DFT results

Calculations on Na2Pd(SeO3)2 (space group C2/m) with DFT-r2SCAN yield a ⟨q_Bader⟩(Na) of 0.89 e, a ⟨q_Bader⟩(Pd) of 0.95 e, a ⟨q_Bader⟩(Se) of 2.01 e and a ⟨q_Bader⟩(O) of -1.13 e.

Calculations on Cr3Fe3GeAs2 (space group P-62m) with DFT-HSE06 yield a calculated band gap of 0.00 eV.

With DFT-r2SCAN, we obtain for Mg3Pd2 (space group R-3) a resistivity–mean free path product along the worst axis of 14.4 ×10⁻¹⁶ Ω m².

Calculations on Ni4GaAl3 (space group R3) with DFT-r2SCAN yield a bulk modulus B of 170 GPa.

Calculations on Sr3ZnNiO6 (space group R-3c) with r2SCAN+U yield a splitting of the top two valence bands of 0.00 eV.

Calculations on MoPd3 (space group R-3m) with DFT-r2SCAN yield an ε2^inter(0.5 eV) of 77, an ε2^inter(0.75 eV) of 56, an ε2^inter(1 eV) of 56, an ε2^inter(1.25 eV) of 52, an ε2^inter(1.5 eV) of 43 and an ε2^inter(2 eV) of 33.

Calculations on ZnRhTeO6 (space group P-31c) with DFT-r2SCAN yield an E_form of -1.09 eV per atom.

Calculations on Nb5W5Mo2 (space group C2/m) with DFT-r2SCAN yield a density of states at the Fermi level of 0.49 per eV per atom.

With DFT-r2SCAN, we obtain for Tm3Pd4Ge4 (space group Immm) a real part of the dielectric function at 633 nm of 7.0 and an absorptive part ε2 of the complex permittivity for 633 nm light of 16.

Calculations on K2PdH2F8 (space group P21/c) with DFT-r2SCAN yield a splitting of the top two valence bands of 0.00 eV.

With DFT-r2SCAN, we obtain for Y2Pt7Al12 (space group P-6) an electron occupation of the 4d subshell per yttrium atom of 2.0, an EF-referenced center of mass of the occupied Y 4d partial DOS of -2.77 eV, an electron occupation of the 5d subshell per platinum atom of 9.0, an EF-referenced center of mass of the occupied Pt 5d partial DOS of -4.43 eV, an electron occupation of the 3p subshell per aluminum atom of 2.2 and an EF-referenced center of mass of the occupied Al 3p partial DOS of -4.20 eV.

Calculations on Pd2Te3Se (space group C2/m) with r2SCAN+rVV10 yield a density of states at the Fermi level of 0.37 per eV per atom.

With DFT-r2SCAN, we obtain for FeRuP (space group Pnma) a net magnetic moment μ of 0.00 μB/atom.

Calculations on Cu2MgV2O8 (space group P21/c) with r2SCAN+U yield an E_above_hull of 0.0 meV/atom and a ρ of 4.11 g/cm^3.

Calculations on Ba2Mn2Bi2O (space group P63/mmc) with r2SCAN+rVV10 yield an effective mass of electrons of 0.47 mₑ.

In the lab, V2GaC (P63/mmc) shows a density of 6.39 g/cm³ (theoretical density from lattice parameters). With DFT-r2SCAN, we obtain for V2GaC (space group R3m) an elastic shear modulus of 133 GPa, a Young's modulus E of 324 GPa, a transverse contraction ratio of 0.21, a ρ of 6.49 g/cm^3, a bulk modulus (K) of 189 GPa and a universal anisotropic index of 0.12.

With DFT-r2SCAN, we obtain for FePd4In (space group C2/m) a mean Bader atomic volume of iron of 11.5 Å^3, a mean Bader atomic volume of palladium of 16.5 Å^3 and a mean Bader atomic volume of indium of 14.4 Å^3.

Calculations on Zr4Ir2In5 (space group P2/m) with DFT-r2SCAN yield an E_form of -0.61 eV per atom.

With DFT-r2SCAN, we obtain for Fe2CoNi8 (space group C2/m) a Vzz(Fe) of 0.17 ×10²¹ V/m², a quadrupole asymmetry parameter for iron of 0.65, a Vzz(Co) of -1.64 ×10²¹ V/m², a quadrupole asymmetry parameter for cobalt of 0.19, a magnitude of CQ(Co) of 16.6 MHz and a highest nuclear quadrupole resonance frequency of cobalt of 3.55 MHz.

With DFT-r2SCAN, we obtain for Ce2SbON (space group I-4m2) a splitting of the top two valence bands of 0.00 eV.

Calculations on La7Ru2Ga2 (space group Imm2) with DFT-r2SCAN yield an electron occupation of the 4s subshell per gallium atom of 1.2, an EF-referenced center of mass of the occupied Ga 4s partial DOS of -5.73 eV, an electron occupation of the 4p subshell per gallium atom of 2.2 and an EF-referenced center of mass of the occupied Ga 4p partial DOS of -1.09 eV.

With DFT-r2SCAN, we obtain for TaV5Ir2 (space group P-4m2) a real part of the dielectric function at 633 nm of -4.4 and an absorptive part ε2 of the complex permittivity for 633 nm light of 40.

With r2SCAN shifted to the HSE06 gap, we obtain for Rb2KZrOF5 (space group I4mm) an ordinary refractive index at 589 nm of 1.48 and a nc(589 nm) of 1.56.

With DFT-r2SCAN, we obtain for HfSnO4 (space group I41md) a mean Bader atomic volume of hafnium of 10.0 Å^3, a mean Bader atomic volume of tin of 9.9 Å^3 and a mean Bader atomic volume of oxygen of 13.6 Å^3.